compound, symmetry, system, theory, remark, change in the rigid work of separation per Si atom (from the pure crystal's) [eV], "peak traction (in rigid separation, estimated at r2SCAN's peak opening) [GPa]", "relative change in the peak traction (from the pure crystal's, estimated at r2SCAN's peak opening) [%]"
tantalum mononitride (TaN), "P-6m2, No. 187", "cleavage along a (10-10) plane doped with Si at N sites, WC-type structure, 2.95 Si per nm² or 1 per 4 primitive surface cells, neutral cell, cleaved between planes 1.70 Å apart, N-terminated on one side and Ta-terminated on the other", r2SCAN+rVV10 on r2SCAN geometries, not checked against measurements; r2SCAN probably overstates the clean faces' magnetism; the guest affects this cut only indirectly, -1.58, 56.3, -13.4